DFT results

According to r²SCAN, a (0 1 0)-oriented surface of intermetallic SrRhAl₄ (space group Cmcm, #63) has a γ_surf of 0.94 J m-2.